Simulation summary

Crystal  Symmetry  Case  Method  Remark  Result
a-Si3N4 surface bearing 4.3 NH2 groups and 4.3 NH groups per nm²  -  reaction N-H* + BCl3 → N-BCl2* + HCl, 1.16 nm² of surface per supercell  HSE06-D3(BJ)//r2SCAN+rVV10  r2SCAN+rVV10 missed its lab check on barriers; its edge-sharing tetrahedra may be unusually reactive; one patch of a glass that a learned potential made; the slab has a lower form  saddle-point energy relative to the isolated reactants -1.43 eV
the gas-phase reaction Co(CO)2(NO)(N2) → Co(CO)(NO)(N2) + CO  -  -  PBE0-D3(BJ)  -  reactant Co-C distance to the leaving group 1.812 Å; total bond order to the leaving ligand (Wiberg-Mayer analysis) 0.69; relaxed stretching force constant of the bond being broken 220 N/m; QTAIM charge of the leaving ligand in the reactant -0.15 e; electronic dissociation energy to unrelaxed fragments 165 kJ/mol
bare (110)-oriented tungsten surface  -  ordered monolayer of the phosphonic acid C10H6F17O3P (R-PO(OH)2 → RPO3* + H2, R = 1H,1H,2H,2H-perfluorodecyl), packing density 2.36 molecules/nm², 1 per supercell  BEEF-vdW on rev-vdW-DF2 geometries  not checked against measurements  ΔE_rxn per molecule (vs uncoated surface + gas, negative if favourable) -3.71 eV; work function of the unfunctionalized surface 5.05 eV
monoclinic ZrO2  P21/c  W on Zr's site, net spin 0 μB at charge +2 and 1 μB at charge +1  r²SCAN  the host also self-traps holes; such energies were too low in their lab check  E_em for hole capture at q = +1 (vertical, if radiative) 1.57 eV; vertical absorption energy for exciting a valence band electron to the defect at charge +2 3.19 eV
amorphous-phase TiSi2O6  -  reaction Ti-O + H2O → Ti-OH + H-O of one molecule with one Ti-O bond, one representative site: d(Ti–O) = 1.8 Å, ∠Ti–O–Si = 123°, attacked Ti neighbors 5 O, leaving O neighbors 1 Si + 1 Ti  r2SCAN+rVV10  barely checked against measurements; a learned potential made the glass; other bonds change too; probably about 0.2 eV too low, to judge by coupled cluster on molecules; the search is unsure in glasses with a metal; includes the molecule's move from another atom, where it may react more easily; the attacked bond doesn't fully break; a higher saddle may lie on the way  activation energy relative to the molecule's lowest-energy state next to the bond 1.18 eV
Si3H8 adsorbed on (112)-oriented, Si-terminated tetragonal MoSi2 after prior adsorption of 12.1 O atoms/nm²  -  slab area 1.24 × 10⁻¹⁴ cm² per cell  rev-vdW-DF2  the surface itself rearranges; the layer has a lower arrangement that the search missed; may include a further rebuilding of the surface  d_min(H–Si), adsorbate H to surface Si 1.83 Å; max. Si-H bond length (adsorbate) 1.55 Å; silicon–silicon bond length in the adsorbate 2.36 Å
gas-phase reaction NbF5(NH3) → NbF5 + NH3  -  -  a collision-limit estimate on ωB97M(2)//PBE0-D3(BJ)  not checked against measurements  log10 of the upper limit to the high-pressure-limit rate constant (s⁻¹) at 200 °C 4.5; log10 of the upper limit to the high-pressure-limit rate constant (s⁻¹) at 300 °C 6.8; log10 of the upper limit to the high-pressure-limit rate constant (s⁻¹) at 400 °C 8.3
intermediate in the aqueous cleavage of the Si-C bond of Si(CH2SiH3)2(OH)-CH2SiH3 (a cluster model of SiC or SiCO) by OH⁻  -  3 further explicit waters, etchant at 1 mol/L, associative path; at this point: adduct  B3LYP-D4/C-PCM  -  Si–C distance to the leaving group 1.909 Å
AlH3(NEtMe2) adsorbed on bare Cu(111)  -  molecular adsorption, coverage 1.14 nm⁻²  r2SCAN+rVV10  at best metastable, as a reacted form is lower in r2SCAN+rVV10  d_min(Al_ads-Cu_surf) 2.46 Å; d_min(H_ads-Cu_surf) 1.60 Å; largest Al-H bond length change upon adsorption 0.178 Å; largest Al-N bond length change upon adsorption 0.017 Å
InGaZnO4 in a low-density amorphous state at 5.53 g/cm³  -  Ga atom (neighbours O at 1.84, 1.87 and 1.87 Å; nearest metal Zn at 2.56 Å; 2.09 Å from the defect) with the most spin in its sphere at an O vacancy (charge +1; the missing O was bonded to 2 Ga and 2 Zn; nearest metals Zn at 1.8 Å, Ga at 2.1 Å, Ga at 2.4 Å, Zn at 2.6 Å and Ga at 3.1 Å)  r²SCAN  a learned potential made the glass; this form is never the stable one in HSE06  spin-up minus spin-down s-electron count in the atomic PAW sphere 0.072 electrons; l = 1 projected spin population in the atom's PAW augmentation sphere 0.100 electrons; n_d↑ − n_d↓ in the atom's PAW sphere 0.013 electrons
Al(CH3)3/Mo(321)  -  -  r2SCAN+rVV10//rev-vdW-DF2  the same calculation in rev-vdW-DF2 missed its lab check on binding energies; some starts fell apart, so it may be short-lived  harmonic ΔG_ads at 200 °C, 10 Pa -1.47 eV; harmonic ΔG_ads at 300 °C, 10 Pa -1.19 eV; harmonic ΔG_ads at 400 °C, 10 Pa -0.91 eV
Rh2Sb  Pnma  geometry optimized at the r²SCAN level, axis convention b < a < c  HSE  -  specific Sharvin conductance, (111) plane 0.315 ×10¹⁵ S/m²